Simulation summary

When Zn5Fe5GaGeS16 (P1) is calculated with r²SCAN, the volume per atom is 20.9 Å3/atom.
When OsBa2O3N (Immm) is calculated with r²SCAN, the crystal density is 8.24 g/cm³, the E_hull (compound itself excluded from the hull) is 72 meV/atom, the E_coh is 5.51 eV per atom and the N(EF) is 0.33 per eV per atom.
We ran r2SCAN+rVV10 on MoBiO3 (P1) and found that its volume per atom is 15.4 Å3/atom.
We ran r2SCAN+rVV10 on V2MgSe4 (C2/c) and found that its enthalpy of formation is -1.09 eV per atom.
We ran r2SCAN+U on Cu2NiWO5 (P-1) and found that its volume per atom is 13.7 Å3/atom.
We ran r2SCAN+rVV10 on GaRuMnTi (F-43m) and found that its net magnetic moment μ is 0.00 μ_B/atom.
When dicobalt nitride (Co2N) (Cmmm) is calculated with r²SCAN, the maximum atomic magnetic moment μ_max is 1.57 Bohr magnetons, the μ_0M_s is 1.25 T, the magnitude of the spin polarization at the Fermi level is 45 % and the lowest energy among non-FM spin configurations, referenced to FM is 16 meV per magnetic atom.
We ran r²SCAN on SnAlNi3 (P-3m1) and found that its calculated band gap is 0.00 eV.
When W2TiO7 (P21) is calculated with r2SCAN+U+rVV10, the crystal density is 7.73 g/cm³ and the E_hull (compound itself excluded from the hull) is 28 meV/atom.
When NbSnSe4 (P63/mmc) is calculated with r2SCAN+rVV10 (remark: the magnetic order is undecided), the net magnetic moment μ is 0.10 μ_B/atom.
We ran PBEsol on Cu2Fe2Mg2SrP4 (I4mm) and found that its enthalpy of formation is -0.65 eV per atom.
We ran r2SCAN+rVV10 on Th2SbON (P3m1) and found that its volume per atom is 21.4 Å3/atom.
When Ir3O5 (Pmn21) is calculated with r²SCAN, the crystal density is 12.54 g/cm³, the E_hull (compound itself excluded from the hull) is 57 meV/atom, the E_coh is 5.28 eV per atom and the N(EF) is 0.51 per eV per atom.
When KLi2O3H3 (P21/m) is calculated with r2SCAN+rVV10, the modulus of rigidity is 21 GPa and the tensile modulus is 54 GPa.
We ran r²SCAN on a (001)-oriented AgTh2NaSb2O2 surface (P-4m2) and found that its surface energy γ is 0.68 J m⁻².
We ran r2SCAN+U on Ti3MgO4 (Pnma) and found that its crystal density is 4.65 g/cm³ and its E_hull (compound itself excluded from the hull) is 57 meV/atom.
When Zr3I4Br2 (P31m) is calculated with r²SCAN, the B0 is 14 GPa.
When TaHfN3 (Cmcm) is calculated with r²SCAN, the crystal density is 12.10 g/cm³, the E_hull (compound itself excluded from the hull) is 30 meV/atom, the E_coh is 7.26 eV per atom and the N(EF) is 0.03 per eV per atom.
When ReSi18N30H11 (P1) is calculated with r²SCAN, the volume per atom is 10.2 Å3/atom.
When AlRhMn6 (Amm2) is calculated with r²SCAN, the volume per atom is 14.3 Å3/atom.
When Ni8Sr3B8 (P-1) is calculated with r²SCAN, the volume per atom is 13.5 Å3/atom.
We ran r²SCAN on Y3B (P-31m) (remark: the magnetic order is undecided) and found that its net magnetic moment μ is 0.00 μ_B/atom.
We ran r2SCAN+rVV10 on FeCoSe3 (C2/m) (remark: the magnetic order is undecided) and found that its net magnetic moment μ is 0.26 μ_B/atom.
When Y3S5 (P21) is calculated with r2SCAN+rVV10, the volume per atom is 21.1 Å3/atom.
We ran r2SCAN+U, by a search for non-collinear orders on CuFeO2 (P3m1) and found that its total magnetic moment allowing for noncollinear order is 0.00 μB per formula unit.
We ran r2SCAN+U on MnBe4O5 (R3m) and found that its net magnetic moment μ is 0.00 μ_B/atom.
When SrFe2O5 (Amm2) is calculated with r2SCAN+U, the crystal density is 4.47 g/cm³ and the E_hull (compound itself excluded from the hull) is 152 meV/atom.
We ran r2SCAN+U+rVV10 on SnCo2NiO6 (R3) and found that its enthalpy of formation is -1.35 eV per atom.
When Al2CoMn5Ta4 (Amm2) is calculated with r2SCAN with spin-orbit coupling, self-consistent, the magnetic anisotropy energy density K calculated self-consistently with r²SCAN is 1.77 MJ/m³ and the MCA energy per magnetic atom calculated self-consistently with r²SCAN is 0.313 meV.
When Pd5MgP4 (P4/mbm) is calculated with r2SCAN+rVV10, the calculated band gap is 0.00 eV.
We ran PBEsol on a (001)-oriented Sn4CrNb surface (F222) and found that its workfunction is 4.50 eV.
We ran r2SCAN+rVV10 on Ta2O7C (C2/c) and found that its crystal density is 7.27 g/cm³, its E_hull (compound itself excluded from the hull) is 86 meV/atom and its E_coh is 6.95 eV per atom.